Computed values

compound; symmetry; theory; constant-volume specific heat (Cv, 298 K) [J/g·K]
SrIrTeO6; P312; r2SCAN meta-GGA; 0.335
GdLu3S6; P2_1/m, No. 11; r2SCAN meta-GGA; 0.263
LaAl3(BO3)4; R32, No. 155; r2SCAN meta-GGA; 0.646
Ca(N3)2; Fddd, No. 70; r2SCAN meta-GGA; 0.937
BaSn(PO4)2; P-3, No. 147; r2SCAN meta-GGA; 0.448
Ca4NiO6; R-3c; r2SCAN+U; 0.690
CaSc2MoO6; P1, No. 1; r2SCAN+U; 0.599
Rb2PdI2Br4; I4/mmm, No. 139; r2SCAN+rVV10; 0.258
SrCu2(BO3)2; I-42m, No. 121; r2SCAN meta-GGA; 0.552
LiV(PO4)F; P-1; r2SCAN+U; 0.792
Ag2SnF7; C2/c, No. 15; r2SCAN meta-GGA; 0.464
beta-Na2CuP2O7; -; r2SCAN meta-GGA; 0.720
Sr2AlGeP; P2_1/m, No. 11; r2SCAN+rVV10; 0.379
Mg3N2; P6_3/mmc, No. 194; r2SCAN meta-GGA; 0.921
MgCd4S5; I-4, No. 82; r2SCAN+rVV10; 0.360
HgCdTe2; P-4m2, No. 115; r2SCAN+rVV10; 0.172
CrTiO3; P1; r2SCAN+U; 0.619
Ba2P2S6; P2_1/c, No. 14; r2SCAN+rVV10; 0.407
YbClF; P4/nmm, No. 129; r2SCAN meta-GGA; 0.305
BaMn2O(PO4)2; C2, No. 5; r2SCAN+U; 0.524
SrYAuTe3; P2_1/m, No. 11; r2SCAN+rVV10; 0.194
CoB2O4; C2/c, No. 15; r2SCAN+U; 0.658
Y2NiPdO6; P21/c; r2SCAN+U; 0.444
ZrNI; R-3m, No. 166; r2SCAN+rVV10; 0.270
Cd3TeSe2; Fdd2, No. 43; r2SCAN+rVV10; 0.233
GeF2; P212121; r2SCAN+rVV10; 0.601
La2Al2GeS8; Cmc21; r2SCAN meta-GGA; 0.432
LaCuO3; Pbcm; r2SCAN meta-GGA; 0.394
Ta4Ir5Sb5; I-4, No. 82; r2SCAN meta-GGA; 0.145
Dy2SnS5; Pbam, No. 55; r2SCAN meta-GGA; 0.303
Li3LaAs2; P-3m1, No. 164; r2SCAN meta-GGA; 0.432
VWO4; P-1, No. 2; r2SCAN+U; 0.371